Computed values

At the r²SCAN level, the (110) facet of monoclinic Ca2Fe7O11 in C2/m (outermost layer O, subsurface FeO (out of FeO2) and O, from the bulk band edges) shows an electron affinity of 4.35 eV.
At the r2SCAN with HSE06 band edges level, the F_S defect in aktashite (Cu6Hg3As4S12) (site 9b at 0.11 0.34 0.72, in the growth that favours it most) shows a midgap formation energy of 0.70 eV.
According to r²SCAN, the (001) facet of monoclinic La3RuSi3 in C2/m (outermost layer LaSi, subsurface La) has a work function Φ of 2.54 eV.
According to HSE06, the (10-10) facet of hexagonal K3Mo2Br9 in P6_3/m (outermost layer half a plane of KBr, subsurface Br, from the bulk band edges) has an IP of 6.03 eV.
At the HSE06 level, the (101) facet of orthorhombic PbVO3Cl in Pnma (outermost layer Cl, subsurface Pb, Cl, O and Pb, from the bulk band edges) shows an IP of 8.04 eV.
At the r2SCAN with HSE06 band edges level, Al on Zn's site in Zn2Sn2AsP3 in C2 (in the growth that favours it most) shows a midgap formation energy of 0.26 eV.
According to HSE06, the La_Sr defect in monoclinic SrBi2O4 in C2/m (remark: further charges may be stable) has a donor level (+1/0) above Ev of 3.75 eV and a donor ionization energy (+1/0) of 0.03 eV.
At the r2SCAN with HSE06 band edges level, the V_N defect in tetragonal SrBe2N2 in I4/mcm (in the growth that favours it most) (remark: further charges may be stable) shows an energy of formation for net charge +3 with the electron chemical potential at the VBM of -2.60 eV, an energy of formation for net charge +2 with the electron chemical potential at the VBM of -2.09 eV, an energy of formation for net charge +1 with the electron chemical potential at the VBM of -0.96 eV and an energy of formation for net charge 0 with the electron chemical potential at the VBM of 2.07 eV.
At the r²SCAN level, the (001) facet of orthorhombic PtZn2Al6 in Immm (outermost layer ZnAl2, subsurface PtAl2) shows a surface energy σ of 1.24 J m-2.
According to r2SCAN+U, the (110) facet of cubic Cs2KMoF6 in Fm-3m (outermost layer 2 F, subsurface Cs2KMoF2) has an energy of filled surface states above the top of the valence band of 0.64 eV, an energy of the lowest unoccupied surface state below the CBM of 0.45 eV and a tensile surface stress τ averaged over in-plane directions of 0.0 N/m.
At the DD-RSH-CAM level, the Li_Sr defect in orthorhombic Sr2LaGaO5 in Fmmm (site 8g at 0.17 0 0) shows a donor level (+1/0) above Ev of 1.57 eV, a donor ionization energy (+1/0) of 4.73 eV, an acceptor ionization energy (0/-1) of 1.76 eV and an acceptor level (0/-1) below Ec of 4.54 eV.
At the r2SCAN+rVV10 with HSE06 band edges level, the Se_Pb defect in rock-salt PbSe (in the growth that favours it most) shows a midgap formation energy of 1.03 eV.
At the r2SCAN with HSE06 band edges level, Fe on Ge's site in diamond-cubic Ge in Fd-3m (in the growth that favours it most) (remark: further charges may be stable) shows an energy of formation for net charge 0 with the electron chemical potential at the VBM of 2.10 eV, an energy of formation for net charge -1 with the electron chemical potential at the VBM of 2.33 eV, an energy of formation for net charge -2 with the electron chemical potential at the VBM of 3.00 eV and an energy of formation for net charge -3 with the electron chemical potential at the VBM of 4.08 eV.
According to r²SCAN, the (Zr_In + F_O) complex in bixbyite In2O3 in Ia-3 has a lowest energy found at a separation of 3.83 Å relative to the nearest-neighbor pair (charge state +2) of -0.11 eV, a lowest energy found at a separation of 4.03 Å relative to the nearest-neighbor pair (charge state +2) of -0.18 eV, a lowest energy found at a separation of 4.28 Å relative to the nearest-neighbor pair (charge state +2) of -0.20 eV, a lowest energy found at a separation of 4.3 Å relative to the nearest-neighbor pair (charge state +2) of -0.20 eV, a lowest energy found at a separation of 4.31 Å relative to the nearest-neighbor pair (charge state +2) of -0.14 eV and a lowest energy found at a separation of 4.34 Å relative to the nearest-neighbor pair (charge state +2) of -0.13 eV.
At the r2SCAN+rVV10 with HSE06 band edges level, the V_O defect in monoclinic C18H32CdN6O8 in C2 (site 4c at 0.04 0.62 0.17) shows a number of unpaired spins in charge state +2 of 0.00, a number of unpaired spins in charge state +1 of 1, a number of unpaired spins in charge state 0 of 0.00 and a number of unpaired spins in charge state -1 of 1.
According to HSE06, Ti interstitial migration in zinc-blende GaP (1+ charge state, unpaired electrons: 3) has an activation energy for 3D migration of 1.82 eV.
At the r²SCAN level, the (100) surface of Co2VSi in Fm-3m (ending in half a plane of Co over VSi) shows an outward relaxation of surface Co atoms relative to the slab center of -0.24 angstrom.
At the r2SCAN+rVV10 level, the (301) surface of Ca8Sb5Te in I-4 (ending in CaSbTe over 2 Ca) shows a work function Φ of 4.21 eV.
At the r2SCAN with HSE06 band edges level, the N_O defect in orthorhombic BaMgTe2O7 in Ama2 (site 4b at 0.25 0.49 0.96) shows a number of unpaired spins in charge state +3 of 0.00, a number of unpaired spins in charge state +2 of 1, a number of unpaired spins in charge state +1 of 0.00, a number of unpaired spins in charge state 0 of 1 and a number of unpaired spins in charge state -1 of 0.00.
At the r²SCAN level, the (010) facet of monoclinic BaAs2O6 in C2/c (outermost layer 2 O, subsurface As) shows a tensile surface stress τ averaged over in-plane directions of 1.6 N/m.
According to CCSD(T) embedded in RPA+, migration of the O vacancy in rutile GeO2 (2+ charge state) (remark: not checked against measurements) has an Em (shortest jump, 2.42 Å) of 0.62 eV.
At the r2SCAN+U level, the (103) surface of Mg2NiO3 in Immm (ending in Mg2NiO3 over Mg2NiO3) shows a sphere-integrated magnetic moment of the topmost nickel atoms of 1.66 μ_B.
According to r²SCAN, the (011) facet of orthorhombic ZrVAl in Imma (outermost layer half a plane of Zr, subsurface Al and, on the other side, outermost layer half a plane of Zr, subsurface V2Al) has an avg. surface energy γs of 2.04 J m-2 and an azimuthally averaged mean surface stress (tensile > 0) of 1.4 N/m.
According to r2SCAN+rVV10 with HSE06 band edges, the Al_Si defect in monoclinic SiSeS in C2/m (in the growth that favours it most) (remark: further charges may be stable) has a midgap formation energy of 0.30 eV.